Computed values

Within PBEsol, AuFe₂WN (#123) (in the unit cell of CrFe₂AuN) is found to have a near-Fermi-level density of states (DOS, window half-width ≈ 0.2 eV) of 1.110 states/eV per atom, a spin polarization around the Fermi energy of 0.45 %, a largest local magnetic moment (spin contribution) of 1.546 μB, a magnetocrystalline anisotropy energy E_MCA (positive favors an easy axis) of 0.203 meV/atom, a MAE density (easy axis if positive) of 2.885 MJ/m³ and an orbital magnetic moment of the most magnetic element of 0.019 μB. Within LAK, Pt₃Ta (#221) ((110) plane strained biaxially by +1%) is found to have a near-Fermi-level density of states (DOS, window half-width ≈ 0.2 eV) of 1.159 states/eV per atom and a ⟨v_F⟩ of 2.641 10⁵ m/s.